Simulation summary

Within DFT-r2SCAN, MnAu6Zn (Cm, #8) is found to have an atomic volume of 17 Å^3/atom. Within DFT-r2SCAN, Li4Ba4ScB30 (P4/m, #83) is found to have an atomic volume of 10 Å^3/atom. Ni3GeS5 (P21/m, #11) was studied in r2SCAN+rVV10, where its atomic volume equals 17 Å^3/atom. Within DFT-r2SCAN, Mg2Be3CN2 (P63/mmc, #194) is found to have an atomic volume of 8 Å^3/atom.